Simulation summary

product-complex minimum on the gas-phase potential energy surface for the protolysis WH₃F₃ + H₂ → WH₄F₂ + HF, S = 0 / ωB97M-V//ωB97X-D3(BJ) (ωB97X-V for some structures) (remark: not checked against measurements) / relative enthalpy at 298 K (vs. separated reactants) 98.9 kJ/mol